Computed values

electron-attachment-induced dissociation of gaseous BBr into B⁻ and a neutral bromine atom by ωB97M-V//ωB97X-D3(BJ) (remark: not checked against measurements) → thermochemical threshold energy at 0 K 4.05 eV
gas-phase dissociative electron attachment e⁻ + InMe2(NCO) → InMe2 + NCO⁻ by PBE0-D3(BJ)//ωB97X-D3(BJ) (remark: not checked against measurements) → thermochemical threshold energy at 0 K 0.70 eV
H⁺ fragment ion production via e⁻ + N₂H₂ → N₂H + H⁺ + 2e⁻ in the gas phase, parent molecule: diazene by CCSD(T)//ωB97X-D3(BJ) → thermochemical threshold energy at 0 K 16.27 eV
gas-phase dissociative ionization e⁻ + Ru(dmbd)(CO) → Ru(CO)⁺ + dmbd + 2 e⁻, dmbd: 2,3-dimethylbutadiene by r2SCAN-D4//ωB97X-D3(BJ) (remark: not checked against measurements) → thermochemical threshold energy at 0 K 10.55 eV
gas-phase dissociative electron attachment e⁻ + AlMe(SiH3) → AlMe + SiH3⁻ by ωB97M-V//ωB97X-D3(BJ) (remark: not checked against measurements) → thermochemical threshold energy at 0 K -0.13 eV
gas-phase dissociative ionization e⁻ + HfCp2(OH)2 → HfCp2(OH) + OH⁺ + 2 e⁻ by ωB97M-V//ωB97X-D3(BJ) (remark: not checked against measurements) → thermochemical threshold energy at 0 K 17.83 eV
gas-phase dissociative ionization e⁻ + GeMe3(OMe) → GeMe2(OMe) + CH3⁺ + 2 e⁻ by ωB97M-V//ωB97X-D3(BJ) (remark: not checked against measurements) → thermochemical threshold energy at 0 K 13.15 eV
dissociative electron capture by Al(O₂CH) to form Al + O₂CH⁻ in the gas phase by B2GP-PLYP-D3(BJ)//ωB97X-D3(BJ) (remark: not checked against measurements) → thermochemical threshold energy at 0 K 1.88 eV
gas-phase dissociative ionization e⁻ + Ga(vinyl) → Ga⁺ + C2H3 + 2 e⁻ by ωB97M-V//ωB97X-D3(BJ) (remark: not checked against measurements) → thermochemical threshold energy at 0 K 8.95 eV
gas-phase ion-pair formation e⁻ + PH2(OtBu) → PH(OtBu)⁺ + H⁻ + e⁻ by CCSD(T)//ωB97X-D3(BJ) (remark: not checked against measurements) → thermochemical threshold energy at 0 K 9.88 eV
gas-phase dissociative ionization e⁻ + Al(nPr)Cl2 → Al(nPr)Cl + Cl⁺ + 2 e⁻ by B2GP-PLYP-D3(BJ)//ωB97X-D3(BJ) (remark: not checked against measurements) → thermochemical threshold energy at 0 K 17.91 eV
the gas-phase dissociative ionization e⁻ + MoO(NH2)2 → MoO(NH2) + NH2⁺ + 2 e⁻ by PBE0-D3(BJ)//ωB97X-D3(BJ) (remark: not checked against measurements; a ground state's spin is unsure) → thermochemical threshold energy at 0 K 14.53 eV
H⁺ fragment ion production via e⁻ + SiH₂FBr → SiHFBr + H⁺ + 2e⁻ in the gas phase by PBE0-D3(BJ)//ωB97X-D3(BJ) (remark: not checked against measurements) → thermochemical threshold energy at 0 K 17.36 eV
the gas-phase dissociative electron attachment e⁻ + HfF3(NH3) → HfF2(NH3) + F⁻ by PBE0-D3(BJ)//ωB97X-D3(BJ) (remark: not checked against measurements; the spin-orbit correction may lower a closed shell slightly too much) → thermochemical threshold energy at 0 K 3.48 eV
the gas-phase dissociative electron attachment e⁻ + AlH2(NCO) → AlH(NCO) + H⁻ by PBE0-D3(BJ)//ωB97X-D3(BJ) (remark: not checked against measurements) → thermochemical threshold energy at 0 K 2.80 eV
dissociative electron attachment to gas-phase Pt(CO)₂(OH₂) producing Pt(CO)(OH₂)⁻ and CO by PBE0-D3(BJ)//ωB97X-D3(BJ) (remark: not checked against measurements) → thermochemical threshold energy at 0 K 0.50 eV
the gas-phase dissociative ionization e⁻ + GeCl3(NHtBu) → GeCl3 + NHtBu⁺ (rearranged) + 2 e⁻ by B2GP-PLYP-D3(BJ)//ωB97X-D3(BJ) (remark: not checked against measurements) → thermochemical threshold energy at 0 K 8.37 eV
the gas-phase dissociative ionization e⁻ + AlFBr → AlBr⁺ + F + 2 e⁻ by ωB97M-V//ωB97X-D3(BJ) (remark: not checked against measurements) → thermochemical threshold energy at 0 K 13.55 eV
the gas-phase dissociative electron attachment e⁻ + SnClBr → SnCl⁻ + Br by ωB97M-V//ωB97X-D3(BJ) (remark: not checked against measurements) → thermochemical threshold energy at 0 K 1.97 eV
gas-phase reaction e + ZrCl₂(OH) → OH⁺ + ZrCl₂ + 2e by PBE0-D3(BJ)//ωB97X-D3(BJ) (remark: not checked against measurements) → thermochemical threshold energy at 0 K 18.50 eV
electron-attachment-induced dissociation of gaseous HI into I⁻ and a neutral hydrogen atom by ωB97M-V//ωB97X-D3(BJ) (remark: not checked against measurements) → thermochemical threshold energy at 0 K 0.00 eV
dissociative electron attachment to gas-phase C₂H₃Cl giving CHClCH⁻ (a weakly bound complex of fragments) + H, parent molecule: chloroethylene by B2GP-PLYP-D3(BJ)//ωB97X-D3(BJ) (remark: not checked against measurements) → thermochemical threshold energy at 0 K 1.47 eV
the gas-phase ion-pair formation e⁻ + AlH2I → AlH2⁺ + I⁻ + e⁻ by PBE0-D3(BJ)//ωB97X-D3(BJ) (remark: not checked against measurements) → thermochemical threshold energy at 0 K 7.81 eV
gas-phase dissociative electron attachment e⁻ + SnMeCl3 → SnMeCl2 + Cl⁻ by PBE0-D3(BJ)//ωB97X-D3(BJ) (remark: not checked against measurements) → thermochemical threshold energy at 0 K 0.20 eV
gas-phase ion-pair formation e⁻ + Re(O)Me → ReO⁻ + CH3⁺ + e⁻ by ωB97M-V//ωB97X-D3(BJ) (remark: not checked against measurements) → thermochemical threshold energy at 0 K 11.44 eV
the gas-phase dissociative electron attachment e⁻ + WF5 → WF4 + F⁻ by PBE0-D3(BJ)//ωB97X-D3(BJ) (remark: not checked against measurements) → thermochemical threshold energy at 0 K 1.47 eV
the gas-phase dissociative ionization e⁻ + ZnHBr → ZnBr + H⁺ + 2 e⁻ by B2GP-PLYP-D3(BJ)//ωB97X-D3(BJ) (remark: not checked against measurements) → thermochemical threshold energy at 0 K 16.80 eV
electron-impact ion-pair formation from gas-phase ZnClI giving ZnI⁺ and Cl⁻ by B2GP-PLYP-D3(BJ)//ωB97X-D3(BJ) (remark: not checked against measurements) → thermochemical threshold energy at 0 K 9.01 eV
the gas-phase dissociative electron attachment e⁻ + ZrF2(OH)2 → ZrF(OH)2⁻ + F by CCSD(T)//ωB97X-D3(BJ) (remark: not checked against measurements) → thermochemical threshold energy at 0 K 6.12 eV
gas-phase dissociative ionization e⁻ + ZrCpH → ZrCp⁺ + H + 2 e⁻ by CCSD(T)//ωB97X-D3(BJ) (remark: not checked against measurements) → thermochemical threshold energy at 0 K 8.71 eV
the gas-phase dissociative ionization e⁻ + Rh(O)H → RhH⁺ + O + 2 e⁻ by CCSD(T)//ωB97X-D3(BJ) (remark: not checked against measurements; a large triples correction) → thermochemical threshold energy at 0 K 12.22 eV
the gas-phase dissociative electron attachment e⁻ + SiMe(NH2)3 → SiMe(NH2)2 + NH2⁻ by CCSD(T)//ωB97X-D3(BJ) (remark: not checked against measurements) → thermochemical threshold energy at 0 K 4.07 eV